Formula	Space group	Method	Mean atomic volume [Å³ per atom]
InGa2BP4	R3m	PBEsol	19.1